Simulation summary

SiO₂ layer on the (110) surface of silicon, interstitial H (charge -1; 2.6 Å into the Si from the interface; nearest its centre are H at 0.0 Å, Si at 1.7 Å and Si at 2.4 Å) in a stack | PBEsol on HSE06 geometries (remark: atoms' shifts narrowly missed their lab check; one small model of the interface) | defect-induced Si 2p core-level binding-energy shift without final-state effects, for an individual atom 2.8 Å from the defect centre -0.32 eV | defect-induced Si 2p core-level binding-energy shift without final-state effects, for an individual atom 2.9 Å from the defect centre -0.30 eV | defect-induced Si 2p core-level binding-energy shift without final-state effects, for an individual atom 3.0 Å from the defect centre -0.31 eV | defect-induced O 1s core-level binding-energy shift without final-state effects, for an individual atom 3.4 Å from the defect centre -0.90 eV | defect-induced O 1s core-level binding-energy shift without final-state effects, for an individual atom 3.9 Å from the defect centre -0.36 eV | defect-induced O 1s core-level binding-energy shift without final-state effects, for an individual atom 4.0 Å from the defect centre -0.37 eV